First-principles data

Calculations on the gas-phase dissociation MoOCl(NEtMe)⁻ → MoOCl⁻ + NEtMe with ωB97M-V//ωB97X-D3(BJ) (remark: not checked against measurements; a ground state's spin is unsure) yield a D(0 K) of 3.20 eV.